r2SCAN meta-GGA predicts that GaSeBr (space group Pnma) has a high-frequency dielectric constant ε_∞ (r2SCAN) of 4.92.